Simulation summary

When an O atom (bonded to 1 In, 2 Ga and 1 Zn at 1.88 to 2.08 Å) in non-crystalline InGaZnO4 formed by cooling at 270 kelvin per picosecond (defect-free, quenched sample 4) is calculated with r²SCAN with semicore states (remark: such values missed their lab check; a learned potential made the glass), the NQCC C_Q for ¹⁷O is 2.00 MHz.